When the transition state of the gas-phase protolysis Ti(N(CH3)2)4 + H2O2 → Ti(N(CH3)2)3(OOH) + HN(CH3)2 (along the singlet reaction coordinate) is calculated with ωB97X-D3(BJ), the H-N distance (forming bond) is 1.25 Å and the Mayer bond order of the incipient H···N bond is 0.48.